Computed values

Ge2SnTe4 (C2/m) by r2SCAN => formation energy -0.06 eV per atom
orthorhombic perovskite scandium aluminate, S dopant on an O site (SO) (site 2 of 2), 1/24 substitution by r2SCAN+D3(BJ) (remark: doubtful: the cell isn't fully relaxed) => substitution energy 5.73 eV
Fe4Ni5 (I4/mmm), (100) facet, d_slab = 15.0 Å by MACE-MPA-0 (machine-learned potential) => surface energy 2.67 J/m²
Ru2Ni5Ge2Si2 (P3m1), Co dopant on a Ni site (CoNi) (next to 1 Ge, 3 Ni, 6 Ru and 4 Si), 1/15 substitution by r2SCAN => density of states within about 0.4 eV of the Fermi level 0.607 states/eV per atom
Zr2TiSe6 (P-3m1), Nb dopant on a Zr site (NbZr), 1/8 substitution by rVV10 => density of states within about 0.4 eV of the Fermi level 0.368 states/eV per atom
CrNiP (Pnma), (010) facet, d_slab = 7.0 Å by r2SCAN (remark: not the ground state) => surface energy 1.87 J/m²
AuPS2 (Pm), two-dimensional (2D) nanosheet, 1L nanosheet by HSEsol (remark: doubtful) => ionization energy 5.36 eV
zinc telluride (Pmmn), (010) facet, d_slab = 19.8 Å by PBEsol+D3(BJ) => electron affinity 3.81 eV; vs lab value: ZnTe (cubic, F-43m): electron affinity 3.5 eV
Ca2LaRuO6 (R-3) by r2SCAN => calculated widest gap near the Fermi level 1.150 eV, calculated gap between filled and empty levels 1.150 eV
Ba3RaF8 (Pm-3m) by PBEsol => volume 19.7 Å³ per atom
Ta3Mo (P21/m), (001) facet, d_slab = 11.0 Å by r2SCAN+SOC (remark: doubtful: it includes the strain energy of another functional's geometry) => surface energy 2.98 J/m²
tantalum disilicide (P3212), Li dopant on a Ta site (LiTa), 1/9 substitution by r2SCAN => substitution energy 2.39 eV
MnPdGa2 (P4/mmm), (110) facet, d_slab = 7.9 Å by PBEsol => mean distance to the nearest neighbour 2.580 Å, distance between the film's outermost nuclei 6.209 Å, shortest distance between two atoms 2.501 Å
BeZnSnGeP4 (I-4) by PBEsol (remark: doubtful) => electron effective mass 0.25 electron masses
LaRuIn5 (P4/mmm), neutral antisite La on the In sublattice (LaIn) (11-fold site), vs. pure elements, 28 atoms/cell by HSE06 (remark: doubtful: it includes the strain energy of another functional's geometry) => formation energy 0.00 eV
PdBiSe (P213) by PBEsol => density of states within about 0.4 eV of the Fermi level 0.414 states/eV per atom
NaCl-type plutonium monobismuthide, (110) facet, d_slab = 8.9 Å by PBEsol (remark: not the ground state) => density of states within about 0.2 eV of the Fermi level 5.615 states/eV per atom, spin polarisation near the Fermi level 92.12 %, largest spin moment on one atom 5.153 μB
Zr3Pt4 (R-3), Al dopant on a Pt site (AlPt) (site 1 of 3), 1/16 substitution by r2SCAN => density of states within about 0.4 eV of the Fermi level 0.579 states/eV per atom
orthorhombic chromium monoboride, (100) facet, d_slab = 5.8 Å by r2SCAN => work function 4.48 eV; vs lab value: CrB (Cmcm): work function 3.02 eV (extrapolated to 0 K from linear high-temperature dependence)
nadorite (PbSbO2Cl) by AM05 => formation energy -1.26 eV per atom
Co3RhAs4P4 (P1) by optPBE-vdW => onset of strong absorption (10 per μm) 0.958 eV, reflectance at 589 nm 50.78 %, refractive index at 589 nm 5.282, extinction coefficient at 589 nm 1.862, refractive index at 193 nm 1.430, extinction coefficient at 193 nm 2.575
IrPdGe (P4/nmm) by r2SCAN => volume 15.8 Å³ per atom
Hf3Zn2In (P4/mmm) by vdW-DF2 => calculated band gap 0.00 eV
Mg3Sc4Hf (P4/mmm), (110) facet, d_slab = 9.1 Å by PBEsol => calculated band gap 0.00 eV